Simulation summary

LAK predicts that Cd substituting for Y in perovskite YGaO3 [Pnma] (1 in 8) has a net spin moment of the cell of 1 μB and a largest spin moment on one atom of 0.279 μB.